Simulation summary

We ran MS2 on Co4Sb4Se3Te (space group R3, rhombohedral) and found that its conduction-band effective mass is 4.18 mₑ. We ran HSE on Bi2Cs2MgSr (space group P-4m2, tetragonal) and found that its conduction-band effective mass is 0.13 mₑ. When Ag2S4SiZn (space group I-4, tetragonal) is calculated with HSE, the conduction-band effective mass is 0.23 mₑ. When AgNaSe6Sr2Y2 (space group Amm2, orthorhombic) is calculated with r2SCAN+SOC, the conduction-band effective mass is 0.61 mₑ. We ran r²SCAN on As2BaMg2O8 (space group R-3, rhombohedral) and found that its conduction-band effective mass is 0.45 mₑ. When Al3NP2 (space group Imm2, orthorhombic) is calculated with vdW-DF2 (remark: doubtful), the conduction-band effective mass is 0.22 mₑ. We ran r²SCAN on LiAuO2 (space group Cmcm) and found that its conduction-band effective mass is 0.86 mₑ. We ran GGA-PBEsol on Mg3P2 (space group P-3m1) and found that its conduction-band effective mass is 0.33 mₑ. When Br2CaI2Sr (space group P-1, triclinic) is calculated with GGA-PBEsol, the conduction-band effective mass is 0.43 mₑ. When La3P3SeSr3Te2 (space group Cm, monoclinic) is calculated with r²SCAN (remark: doubtful), the conduction-band effective mass is 0.40 mₑ. When AsGa2In4P5 (space group P3m1, trigonal) is calculated with v2-sregTM, the conduction-band effective mass is 0.07 mₑ. When LaBiSc2O6 (space group Imm2) is calculated with GGA-PBEsol (remark: doubtful), the conduction-band effective mass is 0.76 mₑ. We ran optB86b-vdW on B2F2O2PbS (space group Cm, monoclinic) and found that its conduction-band effective mass is 0.54 mₑ. We ran mTASK on AgBGeO4 (space group I-4) and found that its conduction-band effective mass is 0.43 mₑ. When Ca2ClInO3 (space group P4/nmm, tetragonal) is calculated with SCAN+rVV10, the conduction-band effective mass is 0.42 mₑ. We ran GGA-PBEsol on Al4As4GaInP2 (space group Cm, monoclinic) (remark: doubtful) and found that its conduction-band effective mass is 0.32 mₑ. When BeMg3STe3 (space group R3m, rhombohedral) is calculated with mBJ, the conduction-band effective mass is 0.33 mₑ. We ran GGA-PBEsol on kiddcreekite Cu6S8SnW and found that its conduction-band effective mass is 0.13 mₑ. We ran r²SCAN on GaSe2Y (space group R-3m, rhombohedral) and found that its conduction-band effective mass is 0.57 mₑ. We ran rVV10 on AuS2Cl (space group C2221) and found that its conduction-band effective mass is 0.39 mₑ. We ran r²SCAN on KNaIn2IBr3 (space group Pm) (remark: doubtful) and found that its conduction-band effective mass is 0.42 mₑ. When RbSe6Si2Tl3 (space group P1, triclinic) is calculated with GGA-PBEsol (remark: doubtful), the conduction-band effective mass is 0.56 mₑ. We ran LDA on CaMg2Sb2 (space group P-3m1, trigonal) (+1% (0001) biaxial strain) and found that its conduction-band effective mass is 0.29 mₑ. We ran r2SCAN+SOC on BrClCs2I4Pb2 (space group Amm2, orthorhombic) and found that its conduction-band effective mass is 0.15 mₑ. We ran r2SCAN+rVV10 on B2O6PbSn (space group R-3, rhombohedral) and found that its conduction-band effective mass is 0.51 mₑ. We ran GGA-PBEsol on Ca4Se3Te (space group R-3m, rhombohedral) and found that its conduction-band effective mass is 0.36 mₑ. We ran r2SCAN+D3(BJ)-ATM on AuLa2LiO2Se2 (space group P-4m2, tetragonal) and found that its conduction-band effective mass is 0.30 mₑ. We ran HSE on CdCu2O2Se2Sr2 (space group I4/mmm, tetragonal) and found that its conduction-band effective mass is 0.18 mₑ. We ran TASK on Al4SSb4Zn (space group R3m, rhombohedral) and found that its conduction-band effective mass is 0.26 mₑ. We ran GGA-PBEsol on Al3AsIn2P4 (space group R3m, rhombohedral) and found that its conduction-band effective mass is 0.36 mₑ. We ran LDA on GaKO2 (space group P63/mmc, hexagonal) and found that its conduction-band effective mass is 0.34 mₑ. We ran r²SCAN on F6GaY (space group Fm-3m, cubic) and found that its conduction-band effective mass is 0.61 mₑ.